Computed values

[r2SCAN] GeSiSb2As2 (P3m1): G = 13 GPa, Young's modulus (Y) = 32 GPa
[r2SCAN+U] VB2O4 (C2/c): G = 132 GPa, Young's modulus (Y) = 325 GPa
[r2SCAN] CsNaLiAlO3 (Cc): G = 24 GPa, Young's modulus (Y) = 62 GPa
[r2SCAN] monoclinic Cu4AcBa (C2/m): G = 17 GPa, Young's modulus (Y) = 47 GPa
[r2SCAN+rVV10] RbIn2Te4 (Cmce): G = 9 GPa, Young's modulus (Y) = 23 GPa
[r2SCAN] Fe2Co (I4/mmm): G = 105 GPa, Young's modulus (Y) = 268 GPa
[r2SCAN] TiB (Immm): G = 166 GPa, Young's modulus (Y) = 391 GPa [observed: TiB (phase not stated): Young's modulus 371 GPa (reinforcing phase in titanium alloy)]
[r2SCAN+rVV10] cubic Zn3Ni2Ge (Fd-3m): G = 56 GPa, Young's modulus (Y) = 149 GPa
[r2SCAN+rVV10] Li2CdSiSe4 (P21): G = 15 GPa, Young's modulus (Y) = 39 GPa
[r2SCAN] orthorhombic Ga2In4O9 (Cmcm): G = 73 GPa, Young's modulus (Y) = 194 GPa
[r2SCAN+rVV10] triclinic Tc3ReTl2O16 (P1): G = 12 GPa, Young's modulus (Y) = 30 GPa
[r2SCAN+U] Y4V3SiO16 (Cm): G = 51 GPa, Young's modulus (Y) = 137 GPa